crystal	symmetry	system	method	lattice constant a [Å]	lattice constant c [Å]	density [g/cm³]	mean distance to the nearest neighbour [Å]	shortest distance from Te to its first shell of neighbours [Å]	longest distance from Te to its first shell of neighbours [Å]
WMoSTe3	P3m1	-2.4% uniaxial strain along [1-100]	rVV10	3.441	13.83	8.015	2.648	2.736	2.768